Computed values

Compound	Case	Method	Remark	Energy of the initial state relative to the neutral passivated site alone [eV]
dangling bond of Ge3≡Ge• type near the Ge(001)/HfO2 interface	0.6 Å into the Ge from interface 1, the upper (001) face of Ge against HfO2, total charge 0, reaction: Ge-H → H in one of that atom's back bonds	r²SCAN	one path at one site in one model; the bonds that change differ from those named; the reactants have a lower arrangement; not checked against measurements	0.08